{"formula": "ScInSnSe4", "sg": "#160", "case": "gap: HSE06, wavelength: 365, period: 100, width: 30, height: 150", "xc": "Meep, on r²SCAN with the gap of HSE06", "wire-grid polarizer extinction ratio at 365 nm [dB]": 42.8, "365 nm transmittance as a wire-grid polarizer [%]": 60}